Si0.5Ge0.5(100)-(2×1), with one Cl on each dimer atom, etch step (*Ge)GeCl3 + Cl(g) → *Ge• + GeCl4(g) (Cl• breaking the last Ge-Ge back bond; once the site has reacted with 2 Cl2), at a site where one Ge atom starts bonded to Cl at 2.17, Cl at 2.17, Cl at 2.18, Ge at 2.57 Å, 1.22 nm² cell by r2SCAN+rVV10 (remark: includes the strain of a crowded layer; one random arrangement of the alloy) → interatomic Ge-Cl distance in the activated complex (bond made by the reaction) 2.73 Å, Ge-Ge distance at the transition state, a bond that the reaction breaks 2.70 Å, lower-bound estimate of the imaginary harmonic frequency at the transition state 145 cm^-1
Ge(100)-(2×1), with one H on each dimer atom, etch step (*Ge)2(*GeH)GeH + HCl(g) → (*Ge)2GeHCl + *GeH2 (HCl breaking the Ge-Ge dimer bond), 1.28 nm² cell by r2SCAN+rVV10 → Ge-Cl distance at the transition state (a bond that the reaction forms) 3.22 Å, Ge-H distance at the transition state (a bond that the reaction forms) 1.78 Å, scissile Cl–H bond length in the transition structure 1.96 Å, TS bond distance of the Ge–Ge bond cleaved in the reaction 3.09 Å, TS imag. freq. (lower limit) 628 cm^-1
Si(100)-(2×1), with one Cl on each dimer atom, etch step (*Si)GeCl3 + Cl(g) → *Si• + GeCl4(g) (Cl• breaking the last Ge-Si back bond, from the Ge side; once the site has reacted with 2 Cl2; Ge in place of the reacting Si atom), 1.18 nm² cell by r2SCAN+rVV10 (remark: includes the strain of a crowded layer) → interatomic Ge-Cl distance in the activated complex (bond made by the reaction) 2.92 Å, Ge-Si separation at the saddle point (bond broken in the reaction) 2.63 Å, lower-bound estimate of the imaginary harmonic frequency at the transition state 162 cm^-1